DFT results

According to r2SCAN-D4//ωB97X-D3(BJ), gaseous Ru(MeCp)(NH2)⁻ (doublet, anion of: amido(methylcyclopentadienyl)ruthenium) has an electronic energy of the quartet relative to the doublet of 0.70 eV.

At the rev-vdW-DF2 level, C6H6(ads) on tetragonal MoSi2(112), Si termination (1.24 nm² of surface per periodic cell) shows a work function (0.8 per nm²) of 4.29 eV, a mean Bader charge per adsorbate (0.8 per nm²) of -1.00 e, a work function (1.6 per nm²) of 4.24 eV and a mean Bader charge per adsorbate (1.6 per nm²) of -1.01 e.

At the LAK on r2SCAN geometries level, an O atom (bonded to 1 In and 2 Ga; 3.97 Å from the defect) at interstitial H (charge -1; as a hydroxyl; nearest metals Zn at 2.6 Å, In at 2.8 Å, In at 2.8 Å, Zn at 2.9 Å and Zn at 3.1 Å) in amorphous InGaZnO4 with a low mass density of 4.75 g cm⁻³ (remark: such values missed their lab check; a learned potential made the glass; it may ionize in a larger cell; metals trap two of the electrons, and in HSE06 such forms are almost never as stable as charge +1) shows a quadrupole coupling C_Q of ¹⁷O of 4.96 MHz.

At the r2SCAN+rVV10 level, a shorted capacitor of wurtzite Al0.67Sc0.33N (0001) between Nb-ended NbN(111) electrodes (8 cation planes thick, ordered alloy with zigzag chains of the rarer cation, rock-salt NbN strained to fit the film, abrupt single-domain model, at the interface that the polarization points away from) (remark: not checked against measurements; the electrode is strained by up to 5.0%) shows a distance from the film's outermost cations to the electrode's first plane of 2.60 Å, a buckling of the electrode's first plane of 0.04 Å, a Bader charge of the nearer half of the electrode of 4.00 e/nm², a mean Bader charge of the film's outermost N of -2.10 e and a greatest height of the film's N beyond its outermost cations of 0.54 Å.

At the transition-state theory on r2SCAN+rVV10 level, the reaction O-H* + Ru(EtCp)(NC4H4) → O-Ru(EtCp)* + pyrrole (Ru(EtCp)(NC4H4) = (ethylcyclopentadienyl)(pyrrolyl)ruthenium) at a full inhibitor layer of acetic acid (bound by AcOH + OH* → C2H3O2* + H2O; 3.4 per nm²), less one molecule per cell, on OH-terminated amorphous SiO2 (4.1 OH nm⁻²) (surface cell area 1.45 nm², p = 10 Pa) (remark: not checked against measurements; one patch of a glass that a learned potential made; the slab has a lower form; with estimated vibrations) shows a log10 of the net rate per site in s⁻¹, ignoring competing reactions (150 °C) of -7.1, a log10 of the net rate per site in s⁻¹, ignoring competing reactions (250 °C) of -6.1 and a log10 of the net rate per site in s⁻¹, ignoring competing reactions (350 °C) of -5.5.

According to LAK on r2SCAN geometries, an H atom (neighbours Ga at 1.68 Å (which has 4 O), Ga at 1.71 Å (3 O); nearest O at 2.50 and 2.69 Å) at an O vacancy holding one H (charge -1; as H on metal; the missing O was bonded to 3 Ga; nearest metals Ga at 1.8 Å, Ga at 1.9 Å, Ga at 2.2 Å, Ga at 3.3 Å and Ga at 3.9 Å) in a-In-Ga-O (cation ratio In:Ga = 1:5) (remark: such values missed their lab check, which had only other elements; a learned potential made the glass; metals trap two of the electrons, and in HSE06 such forms are almost never as stable as charge +1) has a quadrupole coupling C_Q of ²H of 0.078 MHz and a field-gradient asymmetry η of 0.37.

According to ωB97X-D3(BJ), the oxidative addition RhCl3(g) + H2(g) → RhH2Cl3(g) (remark: a ground state's spin is unsure) has a transition-state entropy at 298 K and 1 bar (relative to the separated reactants, singlet path, step 2 of 2) of -116.5 J/(mol K) and a zero-point contribution to the transition-state enthalpy (relative to the separated reactants, singlet path, step 2 of 2) of 15.4 kJ/mol.

According to r2SCAN+rVV10, the reaction MoCl5 → MoCl4* + Cl* at a full inhibitor layer of (dimethylamino)dimethyl(octyl)silane (bound by SiMe2(nOct)(NMe2) + H* → SiC10H23* + C2H7N; 2.7 per nm²), less one molecule per cell, on amorphous Al2O3 with 7.2 OH per nm² (1.11 nm² cell) (remark: not checked against measurements; energies may be too low, as the slab itself rearranged; in the adsorbed product the ligand only bridges to the surface; one patch of a glass that a learned potential made; the slab has a lower form) has a reaction energy (from the separated reactants to the adsorbed products) of -1.00 eV.

At the r2SCAN level, BAs in F-43m, no. 216 (under (111)[-1-12] shear, all other stress components relaxed) (remark: not checked against measurements) shows an engineering shear strain at the peak stress of 25.8 %.

At the PBEsol level, W at the Mo(110)/β-Si3N4(0001) coincidence interface (Γ = 1/1.05 atoms/nm², 15:2 interface supercell, twisted by 19.5°, Si3N4 lattice strained 3.6% and 1.5%) (remark: the same calculation in r2SCAN missed its lab check; an idealized interface, with no sites tried inside the Si3N4) shows a Rice-Wang change in the work of separation per solute atom (negative if embrittling) (solute on the Mo fracture surface) of 0.03 eV.

According to r2SCAN+rVV10, RuO4 adsorbed on a full inhibitor layer of hexafluoroacetylacetone (enol) (bound by Hhfac → C5HO2F6* + ½ H2; 2.5 per nm²), less one molecule per cell, on clean Ru(0001) surface (cell footprint 1.57 nm²) (remark: not checked against measurements) has a molecular adsorption energy (negative if bound) of -4.66 eV.

According to r2SCAN, Na_C in C in Fd-3m, no. 227 (energetically preferred configuration in each charge state) has an isotropic principal value of the elastic dipole (positive if it expands the crystal) (charge 0) of 29.6 eV.

According to HSE06 + transition-state theory with a kT/h prefactor, a C dangling bond (backed by three Si) near the interface of SiO2 on the polar faces of 4H-SiC (model 2) (0.8 Å into the 4H-SiC from interface 2, the C face, (000-1), of 4H-SiC against SiO2, total charge 0, reaction: C• + H2 → C-H + H) (remark: one path at one site in one model; this method missed its lab check) has a log10 of the zero-point-corrected forward rate per second (at 125 °C) of 9.0, a log10 of the zero-point-corrected forward rate per second (at 400 °C) of 10.8, a log10 of the zero-point-corrected reverse rate per second (at 125 °C) of 8.3 and a log10 of the zero-point-corrected reverse rate per second (at 400 °C) of 10.4.

At the r2SCAN-D4//ωB97X-D3(BJ) level, the gas-phase reaction WF6 + B(OH)(OSiH3)2 → W(OB(OSiH3)2)F5 + HF (second reactant: a molecular model of boron's hydroxyl; surface modeled: silica) (remark: not checked against measurements) shows an activation enthalpy at 298 K (from separated reactants, singlet path) of 71.6 kJ/mol.

At the ωB97M(2)//PBE0-D3(BJ) level, the gas-phase reaction [AlH2(OEt)]2 → 2 AlH2(OEt) (remark: not checked against measurements) shows a dissociation enthalpy at 298 K of 244.7 kJ/mol.

At the harmonic transition-state theory on r2SCAN+rVV10//rev-vdW-DF2 level, the reaction Rh(cod)(Cp)* → Rh(cyclo[CH2CH2CHCHCH2CHCHCH])(Cp)* + H* on Rh(111) precovered with 1.3 (Cp) per nm² (1.57 nm² cell, cod: 1,5-cyclooctadiene) (remark: the same calculation in rev-vdW-DF2 missed its lab check on clean surfaces' barriers; the slab's lower magnetic state isn't used; may be too fast, as any rise to the separated fragments isn't counted) shows a log10 of the forward rate constant in s⁻¹ (200 °C) of 6.4, a log10 of the forward rate constant in s⁻¹ (300 °C) of 7.7 and a log10 of the forward rate constant in s⁻¹ (400 °C) of 8.5.